First-principles data

CaCoTc2O6 in #146 by r2SCAN+U → net magnetization 0.00 μ_B/atom
CsCuMg2Se3 in P42/mmc by r2SCAN+rVV10 → ΔE_f -1.13 eV atom⁻¹
Gd2Pd2Pt5 in C2 by r²SCAN → mass per unit volume 15.47 g/cm³, formation energy with respect to competing phases 0 meV/atom, energy of cohesion 5.84 eV atom⁻¹, electronic density of states at the Fermi level N(E_F) 0.46 per eV per atom
CsClO4 in P4/nbm by r²SCAN → net magnetization 0.00 μ_B/atom
InPaF6 in #79 by r²SCAN → V/N 17.5 Å³ per atom
AlCrO3 in C2/m by r2SCAN+U → mass per unit volume 4.18 g/cm³, formation energy with respect to competing phases 23 meV/atom
RbBa2F5 in #160 by HSE → V/N 21.4 Å³ per atom
Hf3Mn2 in #139 by r²SCAN → mass per unit volume 11.26 g/cm³, formation energy with respect to competing phases 112 meV/atom, energy of cohesion 5.11 eV atom⁻¹, electronic density of states at the Fermi level N(E_F) 1.02 per eV per atom